Computed values

crystal  space group  method  compression modulus [GPa]
ReAlB4  P6/mmm  PBEsol  255
Mg₂Y₂HgAu₃  I4mm  HSE06  72
Pd₂PtAg  P4/mmm  EAM (force field)  164
LaAuO  P4/nmm  HISS  77